First-principles data

gas-phase dissociative electron attachment e⁻ + BMe2(OiPr) → BMe2⁻ + OiPr by PBE0-D3(BJ)//ωB97X-D3(BJ) (remark: not checked against measurements) => thermodynamic threshold energy at 0 K 5.77 eV
Al-terminated RuAl(100) surface with one Al atom at 2.8 Å depth replaced by C, C relaxes off the site by r2SCAN+rVV10 on rescaled rev-vdW-DF2 geometries (remark: the same calculation in rev-vdW-DF2 missed its lab check on pure metals) => reaction energy for C substitution on the Al site, consuming CH4(g) and producing 2 H2(g) and Al(s) 5.06 eV, energy change on moving the impurity to this site from an equivalent site 5.8 Å below the surface -0.20 eV
a-SiO2 functionalized with OH at 4.1 groups/nm², C atom (in a molecule with no bond to the surface; bonded to 2 H and 2 C; C-C 1.48 to 1.52 Å) of intact adsorbed butanal, coverage 0.69 per nm² by PBEsol ΔSCF on r2SCAN+rVV10 geometries (remark: its lab check passed, but had no case like this; one small patch, and a learned potential made the glass; the surface is metastable, as it has a lower form; at best metastable, as a reacted form is lower) => C 1s BE (vs. E_vac of the adsorbate-free surface, one-point calibration to experiment) 290.87 eV
bond-breaking step MoO2F2* → MoOF2* + O* on hydrogen-precovered molybdenum (110), 10.7 H nm⁻², 1.12 nm² cell by r2SCAN+rVV10//rev-vdW-DF2 (remark: the same calculation in rev-vdW-DF2 missed its lab check on clean surfaces' barriers; only an estimate, as no saddle converged) => Ea from the adsorbed reactant 0.41 eV, energy of the activated complex relative to the reactant in the gas phase -3.62 eV
reactant complex (RC) for the insertion reaction WOCl4 + SiH2 → WO(SiH2Cl)Cl3 in the gas phase, singlet by PBE0-D3(BJ)//ωB97X-D3(BJ) (remark: not checked against measurements) => enthalpy relative to the separated reactants at 298 K -98.1 kJ/mol
Al(C2H5)(ad) + H(ad) → Al(ad) + C2H6(ad) on Al/Rh-terminated RhAl(110) by rev-vdW-DF2 (remark: this method missed its lab check) => reaction barrier referenced to the separately adsorbed reactants 1.71 eV
gas-phase reaction AsI → As + I by r2SCAN-D4//PBE0-D3(BJ) => reaction enthalpy for bond cleavage at 298 K 214.9 kJ/mol
(0001)-oriented α-Al2O3 with a hydroxylated surface (15.3 bridging OH sites/nm²), band of the bend of OH bonded to two Al (mixed with the rock of CH3 bonded to Si; the 3rd highest in wavenumber of 3 such; 2 modes per cell) at the reacting site after the step O-H* + SiMe3Cl → O-SiMe3* + HCl, 1.4 nm² cell by rev-vdW-DF2 (remark: not checked against measurements; the product may have lower forms) => out-of-plane IR intensity per cell 8.9 km/mol
InGaZnO4 quenched into the amorphous state at 270 K ps⁻¹, O atom (bonded to 2 In and 1 Ga; 2.86 Å from the defect) at interstitial H (charge -1; as H on metal; nearest metals Ga at 1.7 Å, In at 2.0 Å, In at 2.7 Å, Ga at 3.1 Å and Ga at 3.1 Å) by r²SCAN (remark: such values missed their lab check; a learned potential made the glass; usually not the lowest form at this charge) => ¹⁷O quadrupole coupling constant (C_Q) 5.15 MHz, electric field gradient asymmetry parameter 0.46
WCl6 on clean NiAl(110), coverage 1.08 per nm², reacted: split into WCl4 (on Al and Ni) and 2 × Cl (on Al and Ni), 2 W-Cl bonds opened by vdW-DF2 (remark: the same calculation in r2SCAN+rVV10 missed its lab check; other products may be lower) => reactive adsorption energy from the gas (negative if exothermic) -2.23 eV
AlN(0001) with every outermost Al atom capped, 75% by NH2 and 25% by NH3, RuO4 adsorbed, 1.00 nm² cell by transition-state theory on rev-vdW-DF2//r2SCAN+rVV10 (remark: not checked against measurements; the polar slab has an unscreened field) => Arrhenius E_des for intact molecular desorption at 250 °C 0.29 eV, log10 k_des (k_des in s⁻¹) for desorption of the intact molecule at 150 °C 11.6, log10 k_des (k_des in s⁻¹) for desorption of the intact molecule at 250 °C 12.3, log10 k_des (k_des in s⁻¹) for desorption of the intact molecule at 350 °C 12.8, log10 k_des (k_des in s⁻¹) for desorption of the intact molecule at 450 °C 13.0
A-lanthanum oxide, H_{i}–Va_{O}, charge -2, spin 3/2, on the O site with 4 La at a mean 2.39 Å, about C3v symmetry, nucleus: La with 7 O at 2.35 to 2.86 Å and 1 H at 2.44 Å, 6.07 Å from the atom with the most spin by HSE06 (remark: hardly checked against measurements for such a metal; the ground state is unsure; the orbital term is left out, and may be large; the isotropic part lacks core polarization) => ¹³⁹La A-tensor principal component (smallest in magnitude) 11.8 MHz, intermediate-magnitude principal value of the HFC tensor A(¹³⁹La) 11.8 MHz, eigenvalue of the ¹³⁹La hyperfine interaction tensor with the largest absolute value 17.8 MHz